{"formula": "Si", "case": "selenium on a lattice site neighboring tellurium on a lattice site, spin state with total moment 1 μB for defect charge +1 and 0 μB for defect charge 0", "xc": "HISS", "remark": "depends on the cell's size; such values missed their lab check", "relaxation energy (charge +1, from the geometry of charge 0) [eV]": 0.01, "Huang Rhys factor (charge +1, from the geometry of charge 0)": 0.74, "effective phonon energy (charge +1, along the +1/0 configuration coordinate) [meV]": 17, "relaxation energy (charge 0, from the geometry of charge +1) [eV]": 0.01, "Huang Rhys factor (charge 0, from the geometry of charge +1)": 0.72, "effective phonon energy (charge 0, along the +1/0 configuration coordinate) [meV]": 16}
{"formula": "alpha-quartz SiO2", "sg": "P3221", "case": "C on Si's site next to F on O's site, net spin 1 μB at charge 0 and 0 μB at charge -1, in a metastable form at charge -1", "xc": "DD-r²SCAN", "remark": "it has rearranged away from the named sites; such values missed their lab check", "relaxation energy (charge 0, from the geometry of charge -1) [eV]": 2.07, "Huang Rhys factor (charge 0, from the geometry of charge -1)": 39, "effective phonon energy (charge 0, along the 0/-1 configuration coordinate) [meV]": 49, "relaxation energy (charge -1, from the geometry of charge 0) [eV]": 2.04, "Huang Rhys factor (charge -1, from the geometry of charge 0)": 34, "effective phonon energy (charge -1, along the 0/-1 configuration coordinate) [meV]": 54}
{"formula": "beta-Si₃N₄", "sg": "P6₃/m", "case": "substitutional carbon on the silicon site, spin state with total moment 0 μB for defect charge 0 and 1 μB for defect charge -1", "xc": "HSE06", "remark": "one charge is never the lowest (negative U); such values missed their lab check", "relaxation energy (charge 0, from the geometry of charge -1) [eV]": 1.68, "Huang Rhys factor (charge 0, from the geometry of charge -1)": 21, "effective phonon energy (charge 0, along the 0/-1 configuration coordinate) [meV]": 75, "effective phonon energy (charge -1, along the 0/-1 configuration coordinate) [meV]": 41, "emission width at 0 K (hole capture at charge -1) [eV]": 0.48}
{"formula": "monoclinic HfO₂", "sg": "P2₁/c", "case": "substitutional tungsten on the hafnium site neighboring an interstitial hydrogen atom, total magnetic moment 2 μB for q = +1 and 1 μB for q = 0, metastable configuration at q = +1", "xc": "HISS", "remark": "such values missed their lab check", "relaxation energy (charge +1, from the geometry of charge 0) [eV]": 3.40, "relaxation energy (charge 0, from the geometry of charge +1) [eV]": 2.40}
{"formula": "AlN", "case": "substitutional scandium on the aluminum site neighboring an interstitial hydrogen atom, total magnetic moment 0 μB for q = +1 and 1 μB for q = 0, metastable configuration at q = 0", "xc": "r2SCAN", "remark": "one charge is never the lowest (negative U); such values missed their lab check", "relaxation energy (charge +1, from the geometry of charge 0) [eV]": 1.14, "Huang Rhys factor (charge +1, from the geometry of charge 0)": 20, "effective phonon energy (charge +1, along the +1/0 configuration coordinate) [meV]": 51, "relaxation energy (charge 0, from the geometry of charge +1) [eV]": 0.89, "Huang Rhys factor (charge 0, from the geometry of charge +1)": 16, "effective phonon energy (charge 0, along the +1/0 configuration coordinate) [meV]": 49}
{"formula": "diamond (C)", "case": "cadmium on a lattice site, spin state with total moment 1 μB for defect charge -1 and 0 μB for defect charge -2", "xc": "HISS", "remark": "such values missed their lab check", "relaxation energy (charge -1, from the geometry of charge -2) [eV]": 0.12, "Huang Rhys factor (charge -1, from the geometry of charge -2)": 1.9, "effective phonon energy (charge -1, along the -1/-2 configuration coordinate) [meV]": 60, "relaxation energy (charge -2, from the geometry of charge -1) [eV]": 0.12, "Huang Rhys factor (charge -2, from the geometry of charge -1)": 1.9, "effective phonon energy (charge -2, along the -1/-2 configuration coordinate) [meV]": 61}
{"formula": "cubic BAs", "sg": "F-43m", "case": "vacancy of As, net spin 1 μB at charge 0 and 0 μB at charge -1", "xc": "HSE06", "remark": "the same atoms are lower as another defect; the spin is unsure; may be a broken-symmetry spin state; such values missed their lab check", "relaxation energy (charge 0, from the geometry of charge -1) [eV]": 0.06, "Huang Rhys factor (charge 0, from the geometry of charge -1)": 2.3, "effective phonon energy (charge 0, along the 0/-1 configuration coordinate) [meV]": 27, "relaxation energy (charge -1, from the geometry of charge 0) [eV]": 0.06, "Huang Rhys factor (charge -1, from the geometry of charge 0)": 2.2, "effective phonon energy (charge -1, along the 0/-1 configuration coordinate) [meV]": 27}
{"formula": "hexagonal La2O3", "sg": "P-3m1", "case": "Fe on La's site, net spin 7 μB at charge +2 and 6 μB at charge +1", "xc": "HSE06", "remark": "such values missed their lab check", "relaxation energy (charge +1, from the geometry of charge +2) [eV]": 1.25}
{"formula": "α-Al₂O₃", "sg": "R-3c", "case": "substitutional carbon on the oxygen site, total magnetic moment 1 μB for q = +5 and 0 μB for q = +4, metastable configuration at q = +4", "xc": "HSE06", "remark": "it has rearranged away from the named sites; one charge is never the lowest (negative U); the same atoms are lower as another defect; an unsure charge correction; such values missed their lab check", "relaxation energy (charge +5, from the geometry of charge +4) [eV]": 1.95, "Huang Rhys factor (charge +5, from the geometry of charge +4)": 36, "effective phonon energy (charge +5, along the +5/+4 configuration coordinate) [meV]": 49, "relaxation energy (charge +4, from the geometry of charge +5) [eV]": 2.33, "Huang Rhys factor (charge +4, from the geometry of charge +5)": 35, "effective phonon energy (charge +4, along the +5/+4 configuration coordinate) [meV]": 62}
{"formula": "cubic Y₂O₃", "case": "oxygen self-interstitial, total magnetic moment 0 μB for q = 0 and 1 μB for q = -1, metastable configuration at q = 0", "xc": "HISS", "remark": "a lower electronic state was found; one charge is never the lowest (negative U); such values missed their lab check", "relaxation energy (charge 0, from the geometry of charge -1) [eV]": 3.60}
{"formula": "monoclinic ZrO₂", "case": "substitutional titanium on the zirconium site, spin state with total moment 1 μB for defect charge -1 and 2 μB for defect charge -2", "xc": "DD-r²SCAN", "remark": "from an extrapolated curve; such values missed their lab check", "relaxation energy (charge -2, from the geometry of charge -1) [eV]": 0.81, "Huang Rhys factor (charge -2, from the geometry of charge -1)": 13}
{"formula": "4H-SiC", "case": "substitutional sulfur on the carbon site neighboring the carbon self-interstitial, C_h site, net magnetic moment 0 μB when the charge is 0 and 1 μB when it is -1", "xc": "HSE06", "remark": "it has rearranged away from the named sites; such values missed their lab check", "relaxation energy (charge 0, from the geometry of charge -1) [eV]": 0.49, "Huang Rhys factor (charge 0, from the geometry of charge -1)": 8.2, "effective phonon energy (charge 0, along the 0/-1 configuration coordinate) [meV]": 54, "effective phonon energy (charge -1, along the 0/-1 configuration coordinate) [meV]": 52, "emission width at 0 K (hole capture at charge -1) [eV]": 0.43}
{"formula": "GaP", "case": "substitutional antimony on the gallium site, spin state with total moment 0 μB for defect charge 0 and 1 μB for defect charge -1", "xc": "HSE06", "remark": "from an extrapolated curve; such values missed their lab check", "relaxation energy (charge -1, from the geometry of charge 0) [eV]": 0.29, "Huang Rhys factor (charge -1, from the geometry of charge 0)": 29}
{"formula": "bixbyite In₂O₃", "sg": "Ia-3", "case": "substitutional fluorine on the oxygen site neighboring the indium vacancy, 6-coordinate In site, mean In–O bond length 2.19 Å, spin-only moments 1 μB (charge +1) and 0 μB (charge 0)", "xc": "r2SCAN", "remark": "one charge is never the lowest (negative U); a lower electronic state was found; such values missed their lab check", "relaxation energy (charge +1, from the geometry of charge 0) [eV]": 0.99, "Huang Rhys factor (charge +1, from the geometry of charge 0)": 29, "effective phonon energy (charge +1, along the +1/0 configuration coordinate) [meV]": 29, "relaxation energy (charge 0, from the geometry of charge +1) [eV]": 1.21, "Huang Rhys factor (charge 0, from the geometry of charge +1)": 37, "effective phonon energy (charge 0, along the +1/0 configuration coordinate) [meV]": 29}
{"formula": "GaN", "case": "substitutional manganese on the gallium site neighboring substitutional tin on the gallium site, spin state with total moment 3 μB for defect charge +2 and 4 μB for defect charge +1", "xc": "HSE06", "remark": "the pair isn't bound at some charges; such values missed their lab check", "relaxation energy (charge +2, from the geometry of charge +1) [eV]": 0.59, "Huang Rhys factor (charge +2, from the geometry of charge +1)": 12, "effective phonon energy (charge +2, along the +2/+1 configuration coordinate) [meV]": 44, "relaxation energy (charge +1, from the geometry of charge +2) [eV]": 0.71, "Huang Rhys factor (charge +1, from the geometry of charge +2)": 14, "effective phonon energy (charge +1, along the +2/+1 configuration coordinate) [meV]": 47}
{"formula": "HfZrO4", "sg": "Pc", "case": "C on O's site next to interstitial H, on the O site with 1 Hf + 2 Zr neighbours at a mean 2.11 Å, net spin 0 μB at charge +1 and 1 μB at charge 0", "xc": "r2SCAN", "remark": "a lower electronic state was found; one charge is never the lowest (negative U); such values missed their lab check", "relaxation energy (charge +1, from the geometry of charge 0) [eV]": 2.16}
{"formula": "beta-Ga₂O₃", "sg": "C2/m", "case": "substitutional zirconium on the gallium site neighboring the oxygen vacancy, on an Ga site with 6 O neighbours (mean 2.00 Å) and an O site with 4 Ga neighbours (mean 2.01 Å), total moment 1 μB at q = +2 and 0 μB at q = +1, metastable geometry at q = +2 and +1", "xc": "DD-r²SCAN", "remark": "one charge is never the lowest (negative U); the pair isn't bound at some charges; such values missed their lab check", "relaxation energy (charge +2, from the geometry of charge +1) [eV]": 1.29, "Huang Rhys factor (charge +2, from the geometry of charge +1)": 44, "effective phonon energy (charge +2, along the +2/+1 configuration coordinate) [meV]": 25, "relaxation energy (charge +1, from the geometry of charge +2) [eV]": 1.29, "Huang Rhys factor (charge +1, from the geometry of charge +2)": 39, "effective phonon energy (charge +1, along the +2/+1 configuration coordinate) [meV]": 28}
{"formula": "InGaZnO₄", "sg": "P2/m", "case": "substitutional hafnium on the indium site neighboring the oxygen self-interstitial, ordered-cation cell, In site, coordination number 6 (O), d_avg = 2.19 Å, M = 0 μB (q = +1), M = 1 μB (q = 0), metastable at q = +1", "xc": "DD-r²SCAN", "remark": "a lower electronic state was found; one charge is never the lowest (negative U); such values missed their lab check", "relaxation energy (charge +1, from the geometry of charge 0) [eV]": 2.78, "Huang Rhys factor (charge +1, from the geometry of charge 0)": 52, "effective phonon energy (charge +1, along the +1/0 configuration coordinate) [meV]": 52, "effective phonon energy (charge 0, along the +1/0 configuration coordinate) [meV]": 35}
{"formula": "wurtzite ZnO", "sg": "P63mc", "case": "As on Zn's site, net spin 1 μB at charge +2 and 0 μB at charge +1", "xc": "DD-r²SCAN", "remark": "one charge is never the lowest (negative U); such values missed their lab check", "relaxation energy (charge +2, from the geometry of charge +1) [eV]": 1.42, "relaxation energy (charge +1, from the geometry of charge +2) [eV]": 1.49}